Simulation summary

At the DFT-PBEsol level, the band of the Si-O stretch of O bonded to Hf and Si (mixed with the Hf-O stretch of O bonded to Hf and Si; one mode per cell) at the reacting site after the step O-H* + HfCl4 → O-HfCl3* + HCl on α-quartz SiO2(0001) with a geminal silanol density of 9.7 nm⁻² (1.4 nm² cell) (remark: the product may have lower forms) shows a d_avg of the bonds involved in the stretching mode of 1.615 angstrom.